Simulation summary

CF on clean Cu(111), molecularly adsorbed at 1.14 per nm² / r2SCAN+rVV10 / minimum C-Cu distance between adsorbate C and surface Cu: 1.91 angstrom / largest change in C-F bond length on adsorption: 0.039 angstrom